fluorinated α-Al2O3(0001), with 15.3 F per nm², ligand transfer F* + AlCl(CH3)2 → CH3* + AlFCl(CH3), which hands CH3 to a top Al atom (originally bonded to 3 O and 3 F), 1.37 nm² cell by r²SCAN+rVV10 (remark: a surface atom is also pulled from its site; the product has a lower form) => zero-point vibrational energy correction to the overall reaction energy, separated reactants to separated products -0.01 eV
single O adatom on the Pt(111) surface by transition-state theory on r²SCAN+rVV10 (remark: this method missed its lab check on barriers; the program warned about an electronic state) => hopping rate per path in the easiest direction at 25 °C 3.8 s⁻¹, hopping rate per path in the easiest direction at 100 °C 1200 s⁻¹, hopping rate per path in the easiest direction at 250 °C 800000 s⁻¹, hopping rate per path in the easiest direction at 400 °C 3e+07 s⁻¹
Ta [Im-3m], free-standing 3.04 nm thick (110) film, 13 atomic layers by RPBE on rescaled r²SCAN geometries (remark: a lower magnetic state may have been missed) => density of states at the Fermi level 1.29 states/(eV atom)
dimer-reconstructed Si(100)-(2×1) surface with each dimer atom capped by one H, etch step F2(g) → F (on a further Si and a further Si) + F (on its neighbour Si), with the surface's Si-Si parted (the first reaction of F2 near the Ge-Si back bond of (*Si)2(*SiH)GeH; Ge in place of the reacting Si atom), 1.18 nm² slab cell by r²SCAN+rVV10 => zero-point energy correction to the reaction energy, from separated reactants to product 0.04 eV
adsorbed PF$_3$ on the Si-terminated (011) facet of IrSi (axes chosen so that b < a < c) by rev-vdW-DF2 (remark: this method missed its lab check on binding energies) => harmonic free energy of adsorption at 10 Pa and 200 °C -0.02 eV, harmonic free energy of adsorption at 10 Pa and 300 °C 0.23 eV, harmonic free energy of adsorption at 10 Pa and 400 °C 0.48 eV
bare W(110), reaction Mo(C6H6)2 → C12H11Mo* + H* (by C-H scission), 1.13 nm² cell by r²SCAN+rVV10 (remark: crowded by its periodic images) => transition-state Bader charge of the reacting W atom 0.30 e, transition-state Bader charge of the reacting C atom -0.47 e, transition-state Bader charge of the reacting H atom -0.16 e
P4mm PbTiO$_3$(001) ferroelectric capacitor with SrO-terminated SrRuO$_3$(001) top and bottom electrodes in short circuit, 17 cation planes thick, ending in TiO2, cubic perovskite SrRuO3 strained to fit the film, abrupt single-domain model, with Zr in place of all the outermost cations at its top interface by TASK on r²SCAN+rVV10 geometries (remark: not checked against measurements; sensitive to spin; a band edge is near the Fermi level in r2SCAN+rVV10, so carriers may spill into the film; carriers spilled into the film in r2SCAN+rVV10, so barriers and fields reflect a pinned band edge, not the interface) => up-minus-down polarization difference in n-type SBH, averaged over both electrodes 0.82 eV
TaCl5 adsorbed on bare Ru(0001), coverage 0.99 per nm², intact by vdW-DF2 (remark: the same calculation in r2SCAN+rVV10 missed its lab check) => electronic adsorption energy ΔE$_{ads}$, exothermic negative -2.03 eV
Ni_Si defect 0.6 Å beneath the Co/Si-terminated (100) surface of CoSi by r²SCAN+rVV10 on rescaled rev-vdW-DF2 geometries (remark: the same calculation in rev-vdW-DF2 missed its lab check on pure metals; the slab may have a lower magnetic state; the clean slab may be magnetic) => substitutional incorporation energy of Ni from its ferromagnetic elemental solid, with the displaced Si placed in solid Si 1.75 eV
gas-phase dissociation BH2(NEtMe) → BH2 + NEtMe by CCSD(T)//ωB97X-D3(BJ) (remark: not checked against measurements) => ΔE$_{diss}$(0 K) 5.64 eV
GaN(0001), with OH on three in four of the top Ga atoms and H2O on the rest, after adsorbing 3.8 HF per nm², removal of one surface atom as NH3(g), 1.05 nm² cell by RPBE//r²SCAN+rVV10 (remark: not checked against measurements; a rebuilt layer, which a real surface needn't reach; an upper bound; the polar slab has an unscreened field; the starting surface has a lower form) => removal energy at the easiest site found, with any ligands taken from the surface 1.02 eV
OSG (SiCOH) with one methyl group per Si atom (modeled as Si$_{22}$C$_{22}$O$_{33}$H$_{66}$), reaction Si-O + HF → Si-F + H-O of one molecule with one Si-O bond, molecule alongside, prior to cleavage of one 1.64 Å bond selected for a low saddle-point energy, between the attacked Si (bonded to 2 O, 2 C) and the leaving O (bonded to 2 Si, bond angle 137°) by r²SCAN+rVV10 (remark: the glass is a bond-switching model) => net Bader charge of the silicon atom under attack 3.03 e, Bader charge q(O) of the leaving atom -1.63 e, Bader charge q of the F from the incoming molecule -0.82 e, Bader charge q(H) of the transferred atom 0.76 e